DFT results

MgHfTiO5 (C2/m)
functional: r2SCAN meta-GGA
computed direct gap Eg,dir: 3.363 eV

PtCoO2 (R-3m), (11-20) surface, 4.2 Å film
functional: GGA-PBEsol
mean NN distance: 1.865 angstrom
extent of the slab's atomic coordinates along the surface normal: 2.777 angstrom
minimum interatomic distance: 1.827 angstrom